DFT results

compound & space group & case & theory & remark & Fermi-contact hyperfine coupling a for silicon-29 [MHz] & anisotropic ²⁹Si hyperfine constant b (A∥ = a + 2b) [MHz] \\
\hline
4H-SiC & - & B–Cl defect pair (B$_{\mathrm{C}}$–Cl$_{\mathrm{C}}$), 4H polytype, charge -1, spin 1/2, on the hexagonal site of C and the quasi-cubic site of C, about C1 symmetry, nucleus: Si with 4 C at 1.89 to 1.90 Å and 1 Si at 2.65 Å, 2.65 Å from the atom with the most spin & PBEsol on HSE06 geometries & the isotropic part lacks core polarization & -24.9 & -1.34 \\
diamond cubic Si & Fd$\bar{3}$m & Au–Cr defect pair (Au$_{\mathrm{Si}}$–Cr$_{\mathrm{i}}$), charge -1, spin 2, about Cs symmetry, nucleus: Si with 4 Si at 2.32 to 2.36 Å, 4.83 Å from the atom with the most spin & DD-PBE0 on HSE06 geometries & sensitive to the k-mesh; the isotropic part lacks core polarization & -16.4 & -0.89 \\